DFT results

## interstitial N at the Σ5 (310)[001] symmetric tilt grain boundary in bcc Mo, 1 N per 0.31 nm² of GB, tension ⊥ GB, 0 K, fixed lateral cell, 52-site bicrystal, min. lateral size 5.2 Å, GB–GB distance 13 Å
r2SCAN meta-GGA results
mean lateral stress (at the highest normal stress, tension positive): 13.3 GPa
shear stress on the boundary plane (at the highest normal stress): 0.0 GPa